Computed values

a collision-limit estimate on r²SCAN-D4//PBE0-D3(BJ) gives the gas-phase reaction Li(OH) → Li + OH (remark: not checked against measurements) a log10 k∞ (s⁻¹), upper bound, 200 °C of -29.2, a log10 k∞ (s⁻¹), upper bound, 300 °C of -21.3 and a log10 k∞ (s⁻¹), upper bound, 400 °C of -15.8.
transition-state theory on HSE06-D3(BJ)//r²SCAN+rVV10 with a CCSD(T) cluster correction gives the etch step (*O)SiF3 + H2O(g) → *OH + SiF3(OH)(g) (H2O breaking the last Si-O back bond; once the site has reacted with 2 HF) on α-cristobalite SiO2(101) with a surface F concentration of 4.9 × 10¹⁴ atoms/cm² (simulation cell of 1.63 nm²) (remark: r2SCAN+rVV10 missed its lab check on barriers) a decadic logarithm of the barrier-crossing frequency per vacant site in s⁻¹ from the gas at 1 Torr and 25 °C of -15.1, a decadic logarithm of the barrier-crossing frequency per vacant site in s⁻¹ from the gas at 1 Torr and 250 °C of -7.9, a decadic logarithm of the barrier-crossing frequency per vacant site in s⁻¹ from the gas at 1 Torr and 600 °C of -3.9, a log10 of the rate constant in s⁻¹ for passage from the adsorbed state through the TS at 25 °C of -12.1, a log10 of the rate constant in s⁻¹ for passage from the adsorbed state through the TS at 250 °C of -1.8 and a log10 of the rate constant in s⁻¹ for passage from the adsorbed state through the TS at 600 °C of 3.7.
rev-vdW-DF2//r²SCAN+rVV10 predicts that OH-terminated amorphous HfO2 (6.7 nm⁻² initially) after OH-to-Cl exchange of 0.8 nm⁻² (surface area of 1.20 nm² per cell) (remark: one patch of a glass that a learned potential made) has a change in the vacuum level from the unmodified surface, with potentials aligned deep in the slab of 0.61 eV.
ωB97X-D3(BJ) gives gaseous Nb(OMe)⁺ (quartet, cation of: methoxoniobium) a Hirshfeld charge on Nb of 0.94 e, a Hirshfeld partial charge on the methoxido ligand of 0.06 e, an integrated spin density on the Nb atom (Hirshfeld partitioning) of 3.00 and a sum of Hirshfeld atomic spin populations over the methoxo ligand of 0.00.